Simulation summary

Q: What does r2SCAN meta-GGA give for a (100) slab of tetragonal Zr5Ge3O16 (I-4)?
A: The surface energy is 1.70 J/m².